DFT results

the gas-phase ligand exchange WH2Cp2 + BCl3 → WHCp2Cl + BHCl2; ωB97M-V//ωB97X-D3(BJ) (remark: not checked against measurements); enthalpy of reaction at 298 K: 7.6 kJ/mol; Gibbs free energy of the products relative to the reactants at 100 °C and 1 bar: 3.3 kJ/mol; Gibbs free energy of the products relative to the reactants at 200 °C and 1 bar: 2.4 kJ/mol; Gibbs free energy of the products relative to the reactants at 300 °C and 1 bar: 1.5 kJ/mol; Gibbs free energy of the products relative to the reactants at 400 °C and 1 bar: 0.7 kJ/mol
Zn and Hf co-doped wurtzite AlN (16.7% and 16.7% of cation sites, respectively), -2% biaxially strained (0001) film, disorder represented by a single Al32Zn8Hf8N48 SQS, concerted polarization flip through the flat-layered hexagonal structure; HSE06 on r2SCAN+rVV10 geometries (remark: not checked against measurements); energy barrier to polarisation reversal, ΔEb: 457.9 meV per formula unit
MgO (space group Fm-3m), B on Mg's site, charge +1, C3v symmetry, local vibrational mode: the highest of 3, 2-fold degenerate; HSE06 at r2SCAN's lattice (remark: its lab check passed, but had no case like this); ω_harm: 1177 cm-1
TiB2 (titanium boride) (space group P6/mmm, hexagonal), vacancy-assisted Mg migration, Ti-site substitutional–vacancy pair, vacancy also on the Ti site; r²SCAN; magnesium Bader net charge in the minimum-energy state: 1.68 e; μ(Mg) in the lowest-energy state: 0 μ_B; ground-state relaxation volume: 0.3 Å³; shortest Mg-B distance in the lowest-energy state: 2.37 Å; shortest Mg-Ti distance in the lowest-energy state: 3.02 Å
bare Ag(111), ordered monolayer of the carboxylic acid C13H23F3O2 (R-COOH → RCOO* + ½ H2, R = 12,12,12-trifluorododecyl), 3.97 molecules per nm², 2 per cell; optB88-vdW on rev-vdW-DF2 geometries (remark: not checked against measurements); average reaction energy per adsorbate (uncoated surface and gas as reference, negative = favourable): -1.76 eV
intermetallic Al3V (space group I4/mmm, tetragonal), vacancy–N complex (Vac_Al–N_i), Al vacancy at Wyckoff 2b, D0_22 structure; RPBE + defect scattering theory (remark: not checked against measurements; only the initial slope, as a whole at.% may add far less; may not be converged with the cell's size); Δρ0,avg/c in the dilute limit: 66.4 μΩ cm per at.%
porous organosilicate glass (SiCOH) with two methyl groups to three Si (modelled as Si27C18O45H54), reaction Si-CH3 + HBr → Si-Br + CH4 of one molecule with one Si-CH3 bond, at one 1.84 Å bond picked for a low transition state, with the attacked Si bonded to 3 O and 1 C, and the leaving C to 3 H and 1 Si at angles of 111°, 111° and 112° to the bond, with the molecule beside it, before it reacts; r2SCAN+rVV10 (remark: the glass is a bond-switching model); Bader charge on Si at the site of attack: 3.16 e; atoms-in-molecules (AIM) net charge of the leaving carbon: -0.72 e; atoms-in-molecules (AIM) net charge of the molecule's bromine: -0.23 e; Bader charge on the transferred H atom: 0.22 e
perovskite-type BaTiO3/BaSnO3 superlattice with (110) interfaces, 1/1 cation-plane stacking, zero stress, P4mm symmetry; r2SCAN+rVV10 (remark: not checked against measurements); average Ba bond length: 2.873 Å; smallest nearest-neighbor distance around Ba: 2.848 Å; effective co-ordination number of barium: 11.9; maximum deviation of barium from its ideal crystallographic position: 0.06 Å; average Sn bond length: 2.067 Å; smallest nearest-neighbor distance around Sn: 2.055 Å